Q: What does DFT-r2SCAN give for CaReF6 [R-3] (remark: doubtful)?
A: The electron band mass is 5.27 m_0.

Task: estimate the DFT (LDA) result for RbClF [I4/mmm].
Answer: electron band mass 1.30 m_0